Simulation summary

Crystal	Symmetry	Method	Elastic stiffness coefficient c33 [GPa]	Elastic stiffness coefficient c44 [GPa]	Poisson's ratio (Voigt–Reuss–Hill average)	Longitudinal sound velocity vl (polycrystalline) [km/s]	Speed of sound (shear waves, polycrystal) [km/s]	Elastic Debye temperature θD [K]
Ba2AuO2F	R-3m, no. 166	PBEsol	43.15	11.14	0.392	3.064	1.290	155.3